Simulation summary

1. ordered Sc$_{0.5}$Al$_{0.5}$N (P4/mmm, no. 123): revTPSS (remark: doubtful: it includes the strain energy of another functional's geometry) formation energy referenced to the Fm$\bar{3}$m phases of ScN and AlN 208.3 meV atom⁻¹